We ran r²SCAN on a neutral Pt-site vacancy (V(Pt)) (next to 2 Hf, 8 Pt and 2 Sc) in Pt₆HfSc (P4/mmm) (32 atoms/cell) and found that its electronic DOS in a window of about ±0.4 eV centered on the Fermi energy is 0.390 states/eV per atom.

We ran r²SCAN on a substitutional Sn impurity at the In site (Sn(In)) (site 1 of 2) in In₃CuAu₁₂ (P4/mmm) (1 in every 6 substituted) and found that its a-axis lattice constant is 4.171 Å, its unit cell dimension c is 16.46 Å, its ⟨d⟩ from the doped site to its 12 NNs is 2.981 Å and its atomic volume change ΔΩ/Ω0 is 0.424 %.

We ran r²SCAN on Co5Al3 (Cmmm) and found that its calculated band gap is 0.00 eV.

We ran r²SCAN on the (112̄0) surface of UKF₆ (R3̄) (thickness t = 7.7 Å) and found that its electron affinity (EA) is 4.98 eV.

When the (001) surface of rocksalt USb (thickness t = 9.1 Å) is calculated with LDA, the electronic DOS in a window of about ±0.2 eV centered on the Fermi energy is 4.606 states/eV per atom, the spin polarization near EF is 88.56 % and the maximum site-projected spin moment is 2.240 μB.

We ran r2SCAN+D3(BJ)-ATM on a neutral Pd-site vacancy (V(Pd)) in GaPd₂Y₂ (P4/mbm) (30 atoms/cell) and found that its electronic DOS in a window of about ±0.4 eV centered on the Fermi energy is 0.557 states/eV per atom.

When a substitutional S impurity at the I site (S(I)) (site 1 of 2) in a sheet of ZrI₂ (1 in every 24 substituted) is calculated with WC, the total spin magnetic moment of the cell is 1 μB and the maximum site-projected spin moment is 0.273 μB.

We ran PET-OMat-S (machine-learned potential) on a neutral Rh-site vacancy (v(Rh)) (site 1 of 5) in Rh₁₄FeV (P4/mmm) (32-atom supercell, referenced to the pure elements) and found that its ΔEf is 1.65 eV.

We ran PET-OMat-S (machine-learned potential) on a substitutional As impurity at the Al site (As(Al)) (3-fold site) in D011 Al₃Ni (1 in every 24 substituted) and found that its substitution energy is 0.71 eV.

We ran PBEsol on a substitutional Mo impurity at the Zr site (Mo(Zr)) (next to 12 Mn and 4 Zr) in AlMn₈Zr₃ (P3m1) (1 in every 9 substituted) and found that its electronic DOS in a window of about ±0.4 eV centered on the Fermi energy is 1.230 states/eV per atom, its spin polarization near EF is 3.21 %, its total spin magnetic moment of the cell is 2.905 μB and its maximum site-projected spin moment is 0.748 μB.

When Zn₄HgSTe₄ (Imm2) is calculated with PBEsol, the compression modulus is 52 GPa.

We ran LDA on a neutral Zr-site vacancy (V(Zr)) in ZrTaS₄ (P2/m) (24 atoms/cell) and found that its electronic DOS in a window of about ±0.4 eV centered on the Fermi energy is 0.170 states/eV per atom.

When Ru₃VGe₂ (P4/mmm) is calculated with HSE06, the net magnetization is 0.18 μ_B/atom.

When a thin (101̄0)-oriented layer of AlSr (t ≈ 12 Å, outermost Al atoms replaced with Ga) is calculated with HSE06, the electronic DOS in a window of about ±0.2 eV centered on the Fermi energy is 0.592 states/eV per atom.

We ran TM on Hf2TaS4Se2 (P-3m1) and found that its electronic DOS in a window of about ±0.4 eV centered on the Fermi energy is 0.269 states/eV per atom.

We ran r²SCAN on AlRu₄Ta₂Ti (R3̄m) and found that its average volume per atom is 14.8 A^3/atom.

We ran vdW-DF-cx on Au substituting for Co (6-fold site) in Hf4Co7Si6 (Im-3m) (1 in 14) (remark: doubtful: it includes the strain energy of another functional's geometry) and found that its substitution energy is 1.43 eV.

We ran HSE12s on the (112̄0) surface of NiPd₂Ge₄ (R3̄m) (thickness t = 9.6 Å) and found that its calculated band gap is 0.00 eV.

We ran LDA on a neutral As-site vacancy (V(As)) (site 3 of 3) in Al₇P₂As₅ (Imm2) (28 atoms/cell) (remark: doubtful: the moment doesn't fit the electron count, so bands are partly filled on this k-mesh) and found that its calculated largest energy gap near the Fermi level is 0.689 eV and its calculated energy of the lowest unoccupied state relative to the highest occupied state is 0.000 eV.

We ran DD-RSH-CAM on Cd₆Se₅Te (Pmm2) and found that its calculated largest energy gap near the Fermi level is 1.531 eV and its calculated energy of the lowest unoccupied state relative to the highest occupied state is 1.531 eV.

We ran r2SCAN+D3(BJ)-ATM on a substitutional Si impurity at the P site (Si(P)) (site 2 of 3) in Al₅GaP₆ (P31m) (1 in every 18 substituted) and found that its substitution energy is 3.08 eV.

When a neutral Ga-on-Ag antisite in Sc2AgGa (Fm-3m) (32-atom cell) is calculated with PBEsol, the electronic DOS in a window of about ±0.4 eV centered on the Fermi energy is 0.805 states/eV per atom.

We ran PET-OMat-S (machine-learned potential) on Pt₅Mn (C2/m) (remark: not the ground state) and found that its compression modulus is 172 GPa.

We ran SG4 on Ti2Al (P-62m) and found that its electronic DOS in a window of about ±0.2 eV centered on the Fermi energy is 0.704 states/eV per atom.

We ran PET-OMat-S (machine-learned potential) on Hf₂TeSe (Pc) and found that its compression modulus is 118 GPa.

We ran HSE06 on the (100) surface of KHSe₃ (P1̄) (thickness t = 12.6 Å) and found that its calculated band gap is 1.83 eV.

We ran optB88-vdW on a substitutional vanadium impurity at the Ti site (site 1 of 2) in Al₃Ti (I4/mmm) (25% V-doped) and found that its electronic DOS in a window of about ±0.4 eV centered on the Fermi energy is 0.429 states/eV per atom.

When PdNi₃Co₁₂ (P6̄m2) is calculated with HSE06 (remark: doubtful: it includes the strain energy of another functional's geometry), the formation energy is -0.04 eV atom⁻¹.

When a substitutional Pb impurity at the Al site (Pb(Al)) in paraelectric Al₂BaO₄ (8.33% Pb-doped) is calculated with optPBE-vdW, the total spin magnetic moment of the cell is 1.001 μB and the maximum site-projected spin moment is 0.184 μB.

When PdCoLa₂C (P4/mmm) is calculated with r²SCAN, the a-axis lattice constant is 5.317 Å, the unit cell dimension c is 3.598 Å, the density is 7.430 g/cm3, the mean NN distance is 2.425 Å and the mean separation ⟨d⟩ between palladium and its 22 closest neighbors is 3.694 Å.

When a nanosheet of Nb₃SBr₇ (P3m1) (layer count 3) is calculated with LDA (remark: doubtful), the ionization potential (IP) is 6.12 eV.

When a neutral Sr-site vacancy (V(Sr)) in Pd₆TiSr (P4/mmm) (32 atoms/cell) is calculated with HSE06, the electronic DOS in a window of about ±0.4 eV centered on the Fermi energy is 0.372 states/eV per atom.